Simulation summary

Crystal  System  Functional  Remark  Frozen-atom removal energy (to take neutral H far away with every atom frozen) [eV]
surface obtained by adding 6.8 HCl units per nm² to clean Si(100) with p(2×2) dimer buckling  recoil ejection of H from the surface, PKA: H with 1 H–Si bond to the surface, depth from topmost atom: 1.87 Å, direction: outward normal, cell: 1.18 nm², temperature: 0 K  r2SCAN+rVV10 on r2SCAN geometries  the same calculation in r2SCAN missed its lab check on differences between elements' cohesive energies  3.47